BH2F_ads on molybdenum (111) by detailed balance with unit sticking on RPBE//rev-vdW-DF2 (remark: the same calculation in rev-vdW-DF2 missed its lab check on binding energies) => log10(k_des/s⁻¹) at 200 °C 3.2, log10(k_des/s⁻¹) at 300 °C 5.6, log10(k_des/s⁻¹) at 400 °C 7.2